DFT results

At the HSE level, neutral N on the As site in hexagonal LaZnAsN [P6_3mc, #186] (supercell of 32 atoms) shows a DOS within ~0.4 eV of EF of 0.560 states/eV per atom.